Simulation summary

At the DFT (PBEsol) level, the band of the Si-H stretch of SiH bonded to Ge and two Si (one mode per cell) at the reacting site before the step H* + H* → H2(g) (at the two atoms of one dimer (Si-H and Si-H)) on otherwise clean Si0.75Ge0.25(001)-2×1 (2.4 nm² supercell) shows a band position (harmonic approximation) of 2090 cm^-1.
At the CCSD(T)//ωB97X-D3(BJ) level, the homogeneous gas reaction in which ScBr3 and BCl3 swap ligands to yield ScBr2Cl and BBrCl2 (remark: not checked against measurements) shows an enthalpy of reaction at 298 K of 11.6 kJ mol⁻¹.
At the HSE06 hybrid DFT level, a complex of Mn incorporated on the Ga sublattice and interstitial Li in GaN (gallium(III) nitride) (charge +1, spin 2, about C1 symmetry, nucleus: Mn with 4 N at 1.91 to 2.13 Å and 1 Li at 2.35 Å, part of the defect and with the most spin) (remark: transition-metal guests' couplings missed their lab check; the orbital term is left out, and may be large) shows a ⁵⁵Mn isotropic hyperfine coupling constant of -83.7 MHz and an axial hyperfine constant b(⁵⁵Mn) (A∥ = A_iso + 2b) of 20.2 MHz.
According to RPBE on rescaled r2SCAN geometries, the V_Ni–I complex in Ni2Al3 [P-3m1] (I coordinated by 4 Ni and 5 Al, one Al displaced from its site onto the Ni sublattice, vacancy formation energy included, I from HI with H2 as by-product, removed Ni referenced to elemental Ni) (remark: not checked against measurements) has a solution energy without ZPE correction of 5.11 eV and a heat of solution with the ZPE correction calculated in r2SCAN of 5.13 eV.